At the DFT-PBEsol level, Co2HfSi2 in I4/mmm (-3% biaxial strain in the (100) plane) shows an electrical resistivity at 300 K of 13.5 μΩ·cm.